Simulation summary

the second intermediate in the aqueous cleavage of the Si-N bond of Si(NHSiH3)2F-NHSiH3 (a cluster model of silicon nitride) by HF with H3O⁺, 3 further explicit waters, etchant at 1 mol/L, its parts already together, associative path; at this point: adduct by B3LYP-D4/C-PCM → internuclear distance of the scissile Si–N bond to the leaving group 1.717 Å
a free-standing (100) film of 5 cation layers cut from cubic (fluorite, Fm-3m) CeO2, bare by HSE06 on r²SCAN+rVV10 geometries (remark: not checked against measurements) → surface formation energy (mean of both faces) 1.52 J/m^2, energy relative to the bulk cubic (fluorite, Fm-3m) phase 557.2 meV per cation, absolute vacuum-level difference between the two surfaces 0.01 eV
F-covered bixbyite Y2O3(111) with 3.1 F atoms per nm², reaction Y(acac)2* + F* + Sn(acac)2(g) → Y(acac)3* + SnF(acac)(g) at a top Y atom (originally bonded to 3 O and 3 F), A = 1.94 nm² per surface cell by RPBE//r²SCAN+rVV10 (remark: not checked against measurements; a state may be metastable) → ΔE of ligand uptake 0.92 eV
hydrogen-terminated silicon (111) with one hydrogen atom on each outermost silicon atom, O atom (in C5H3F6O2; bonded to C, and to Si of the surface; accepting an H bond from O) of reacted hexafluoroacetylacetone (enol) (turned into C5H3F6O2 (with H from the slab, on Si)), 0.87 nm⁻² coverage by r²SCAN on r²SCAN+rVV10 geometries (remark: other products may be lower) → Bader charge on O in the ground state -1.38 e, Bader charge of O with the core hole (hole charge included) -0.82 e, change in adsorbate Bader electron population from the ground state to the core-hole state (overestimates electron transfer) 0.19